{"compound": "Mg3N2(10-10)", "space_group": "P63/mmc", "system": "9.0 Å thick", "method": "DFT-LDA", "electron affinity [eV]": 3.27}
{"compound": "Al2InSb3(010)", "space_group": "Imm2", "system": "20.0 Å thick", "method": "GGA-PBEsol", "electron affinity [eV]": 4.20}
{"compound": "CuSr2Ba", "space_group": "R3m", "system": "point defect Na_{Sr} (site 1 of 2), sublattice concentration 1/14", "method": "r2SCAN+SOC", "density of states within about 0.4 eV of the Fermi level [states/eV per atom]": 0.973}
{"compound": "BiAu3Sr4", "space_group": "I4/mmm", "system": "neutral point defect Bi_{Sr}, calculated in a cell of 32 atoms", "method": "r²SCAN", "remark": "doubtful: the result may have an error that comes from the set-up or the analysis", "mean outward shift of the defect site's first shell of neighbours [Å]": 0.031}
{"compound": "YAgSeTe", "space_group": "Cmm2", "system": "neutral Ag-on-Y antisite (next to 4 Se and 2 Te), 32-atom cell, from the pure elements", "method": "GGA-PBEsol", "formation energy [eV]": 5.32}
{"compound": "Zn2Pb3S5", "space_group": "Cm", "method": "r²SCAN", "computed widest gap near the Fermi level [eV]": 1.310, "computed gap between filled and empty levels [eV]": 1.310}
{"compound": "CsCuF3", "space_group": "P4/mbm", "system": "(100) surface, 6.4 Å film", "method": "EV93", "density of states within about 0.2 eV of the Fermi level [states/eV per atom]": 0.270, "spin polarisation near the Fermi level [%]": 7.41, "largest spin moment on one atom [μB]": 0.207}
{"compound": "Zn3HgSTe3", "space_group": "P3m1", "system": "neutral point defect Vac_{Zn} (next to 4 Te), calculated in a cell of 32 atoms", "method": "r²SCAN", "mean outward shift of the defect site's first shell of neighbours [Å]": -0.183, "largest shift of a host atom [Å]": 0.268}
{"compound": "NiRu2Sc3", "space_group": "P4/mmm", "system": "neutral point defect H_{i}, calculated in a cell of 24 atoms", "method": "HSE", "density of states within about 0.4 eV of the Fermi level [states/eV per atom]": 0.322}
{"compound": "Zr3Mg", "space_group": "Pmmn", "method": "DFT-LDA", "density of states within about 0.4 eV of the Fermi level [states/eV per atom]": 1.114}
{"compound": "NiPd", "system": "(11-20)-oriented film, slab thickness of about 8 Å", "method": "GGA-PBEsol", "lattice constant a [Å]": 4.579, "lattice constant b [Å]": 8.407, "mean distance to the nearest neighbour [Å]": 2.423, "height between the outermost atoms [Å]": 6.757}
{"compound": "AlFe2Si(110)", "space_group": "P4/mmm", "system": "7.9 Å thick", "method": "GGA-PBEsol", "computed band gap [eV]": 0.00}
{"compound": "Au3Y2Ca(110)", "space_group": "P4/mmm", "system": "10.1 Å thick", "method": "r2SCAN+SOC", "density of states within about 0.2 eV of the Fermi level [states/eV per atom]": 0.668}
{"compound": "Fe4Mn3", "space_group": "C2/m", "method": "r²SCAN", "net magnetic moment [μB/atom]": 1.75}
{"compound": "A15 V3Sn", "space_group": "Pm-3n", "system": "Pd substituting for Sn, 1 in 8", "method": "r2SCAN+rVV10", "density of states within about 0.4 eV of the Fermi level [states/eV per atom]": 1.194}
{"compound": "Rb2ZrCl2I4", "space_group": "C2/m", "method": "PET-OMat-S (machine-learned potential)", "formation energy [eV/atom]": -1.60}